Simulation summary

* Na2TmWO4(PO4) (Ibca): r2SCAN meta-GGA nearest-neighbour P–O distance 1.53 Å, nearest-neighbour W–O distance 1.77 Å, nearest-neighbour Tm–O distance 2.22 Å, nearest-neighbour Na–O distance 2.27 Å
* Pt<sub>3</sub>Zr<sub>5</sub> (P6<sub>3</sub>/mcm, no. 193): r2SCAN meta-GGA d<sub>NN</sub>(Zr–Zr) 2.69 Å, nearest-neighbour Zr–Pt distance 2.87 Å
* CrTaGe (P-62m, no. 189): r2SCAN meta-GGA nearest-neighbour Cr–Ge distance 2.46 Å, nearest-neighbour Ta–Ge distance 2.70 Å
* Ni<sub>4</sub>AgS<sub>8</sub> (F-43m, no. 216): r2SCAN meta-GGA nearest-neighbour Ni–S distance 2.26 Å, nearest-neighbour Ag–S distance 2.38 Å
* TlLa7Cl12 (R-3): r2SCAN+rVV10 nearest-neighbour La–Cl distance 2.89 Å, nearest-neighbour Tl–La distance 3.08 Å
* Sr(NO<sub>2</sub>)<sub>2</sub>·H<sub>2</sub>O (P2<sub>1</sub>, no. 4): r2SCAN meta-GGA nearest-neighbour H–O distance 0.98 Å, nearest-neighbour N–O distance 1.24 Å, nearest-neighbour Sr–O distance 2.54 Å
* NH<sub>2</sub>TeF<sub>5</sub> (P2<sub>1</sub>, no. 4): r2SCAN+rVV10 nearest-neighbour N–H distance 1.02 Å, nearest-neighbour Te–F distance 1.85 Å
* Ba5Ru2O9Br2 (P63/mmc): r2SCAN meta-GGA nearest-neighbour Ru–O distance 1.87 Å, nearest-neighbour Ba–O distance 2.55 Å, nearest-neighbour Ba–Br distance 3.29 Å
* Li2Mg2PdCuSn2 (P-4m2): r2SCAN meta-GGA nearest-neighbour Cu–Sn distance 2.76 Å, nearest-neighbour Li–Sn distance 2.76 Å, nearest-neighbour Li–Mg distance 2.77 Å, nearest-neighbour Mg–Pd distance 2.77 Å
* Pd<sub>6</sub>RhMg (P4/mmm, no. 123): r2SCAN meta-GGA d<sub>NN</sub>(Pd–Pd) 2.75 Å, nearest-neighbour Rh–Pd distance 2.75 Å, nearest-neighbour Mg–Pd distance 2.76 Å
* AlCo<sub>8</sub>Zr<sub>3</sub> (P3m1, no. 156): r2SCAN meta-GGA d<sub>NN</sub>(Co–Co) 2.38 Å, nearest-neighbour Zr–Co distance 2.78 Å, nearest-neighbour Co–Al distance 2.81 Å
* Au<sub>2</sub>Cs<sub>3</sub>Br<sub>11</sub> (P2<sub>1</sub>/c, no. 14): r2SCAN+rVV10 nearest-neighbour Au–Br distance 2.45 Å, d<sub>NN</sub>(Br–Br) 2.56 Å, nearest-neighbour Cs–Br distance 3.57 Å